First-principles data

BaSrBi2O6 (space group P21) by r2SCAN → rms displacement at 298 K (Ba, a) 0.099 Å, rms displacement at 298 K (Ba, b) 0.102 Å, rms displacement at 298 K (Ba, c) 0.099 Å, rms displacement at 298 K (Sr, a) 0.095 Å, rms displacement at 298 K (Sr, b) 0.093 Å, rms displacement at 298 K (Sr, c) 0.103 Å
monoclinic K3SiTe3 (space group C2/m), p-type transport by HSE06 + SOC → Seebeck coefficient at 600 K (doping 1e+18 per cm³) 607 μV/K, Seebeck coefficient at 600 K (doping 1e+19 per cm³) 410 μV/K, Seebeck coefficient at 600 K (doping 1e+20 per cm³) 222 μV/K, Seebeck coefficient at 600 K (doping 1e+21 per cm³) 73 μV/K
hexagonal Cl2FPr (space group P63/mmc) by r2SCAN+rVV10 (remark: 4f levels left out) → energy above hull 38 meV/atom, density 4.11 g/cm³
tetragonal As2MnO8Zr (space group I-4m2) by r2SCAN+U → energy of formation -2.2 eV/atom
trigonal FeH8Mg2Sr (space group P-3m1), electron transport by r2SCAN + SOC → Seebeck coefficient at 600 K (doping 1e+18 per cm³) -652 μV/K, Seebeck coefficient at 600 K (doping 1e+19 per cm³) -455 μV/K, Seebeck coefficient at 600 K (doping 1e+20 per cm³) -260 μV/K, Seebeck coefficient at 600 K (doping 1e+21 per cm³) -96 μV/K
orthorhombic CoCuPtS4 (space group Imma) by r2SCAN → mean on site force constant (Cu) 74 N/m, mean on site force constant (Co) 252 N/m, mean on site force constant (Pt) 361 N/m, mean on site force constant (S) 195 N/m
monoclinic KNdO3Pd (space group C2/m), electron transport by r2SCAN + SOC (remark: The undoped crystal's own electrons and holes change the coefficient by 10 μV/K or more up to 10¹⁹ per cm³ at 900 K, and the second set's often at heavier doping and lower temperature too. Those values hang on the gap, and on giving electrons and holes the same relaxation time. r2SCAN usually makes a gap too narrow. In the DFT code and without spin-orbit coupling, HSE06 gives these bands a gap of 2.35 eV) → Seebeck coefficient at 300 K (doping 1e+18 per cm³) -614 μV/K, Seebeck coefficient at 300 K (doping 1e+19 per cm³) -416 μV/K, Seebeck coefficient at 300 K (doping 1e+20 per cm³) -222 μV/K, Seebeck coefficient at 300 K (doping 1e+21 per cm³) -45 μV/K
monoclinic UO2(H2PO2)2·H2O (space group P21/c) by r2SCAN+rVV10 → rms displacement at 298 K (U, a) 0.129 Å, rms displacement at 298 K (U, b) 0.111 Å, rms displacement at 298 K (U, c) 0.129 Å, rms displacement at 298 K (H, a) 0.245 Å, rms displacement at 298 K (H, b) 0.229 Å, rms displacement at 298 K (H, c) 0.225 Å
orthorhombic barium bromoiodide (BaIBr) (space group Pnma) by r2SCAN+rVV10 (remark: without LO-TO splitting) → top optical phonon 127 cm-1
orthorhombic AgPS (space group Pnma) by HSE06 + SOC → undoped conductivity over relaxation time (a, 600 K) 0.00037 ×10¹⁸ per Ω m s, undoped conductivity over relaxation time (a, 900 K) 0.010 ×10¹⁸ per Ω m s, undoped conductivity over relaxation time (b, 600 K) 0.0050 ×10¹⁸ per Ω m s, undoped conductivity over relaxation time (b, 900 K) 0.15 ×10¹⁸ per Ω m s, undoped conductivity over relaxation time (c, 600 K) 0.00055 ×10¹⁸ per Ω m s, undoped conductivity over relaxation time (c, 900 K) 0.015 ×10¹⁸ per Ω m s
monoclinic Cl2Nd2O7Ta2 (space group C2/m) by r2SCAN → electronic permittivity 4.52, ionic permittivity 19.2, refractive index 2.13, birefringence 0.076, reflectance below the gap 0.130, electronic polarisability 24.7 Å³ per formula unit
tetragonal AgIn3Sb2Te2 (space group P-4m2) by r2SCAN+rVV10 → mean phonon frequency (Ag) 79 cm-1, mean phonon frequency (In) 113 cm-1, mean phonon frequency (Sb) 123 cm-1, mean phonon frequency (Te) 106 cm-1
ilmenite-type magnesium metagermanate, p-type transport by r2SCAN + SOC → Seebeck coefficient at 300 K (doping 1e+18 per cm³) 776 μV/K, Seebeck coefficient at 300 K (doping 1e+19 per cm³) 578 μV/K, Seebeck coefficient at 300 K (doping 1e+20 per cm³) 380 μV/K, Seebeck coefficient at 300 K (doping 1e+21 per cm³) 193 μV/K
CaRu2P2 (space group I4/mmm) by r2SCAN → superconducting temperature at other mu star (0.10) 0.00 K, superconducting temperature at other mu star (0.16) 0.00 K
hexagonal gallium(II) telluride (space group P63/mmc) by r2SCAN+rVV10 → percent change of axes for 1 percent of volume (a) 0.17, percent change of axes for 1 percent of volume (c) 0.66
tetragonal sodium hydrogen fluoride (NaHF2) (space group I4/mcm), p-type transport by r2SCAN + SOC → Seebeck coefficient at 300 K (doping 1e+18 per cm³) 834 μV/K, Seebeck coefficient at 300 K (doping 1e+19 per cm³) 636 μV/K, Seebeck coefficient at 300 K (doping 1e+20 per cm³) 439 μV/K, Seebeck coefficient at 300 K (doping 1e+21 per cm³) 247 μV/K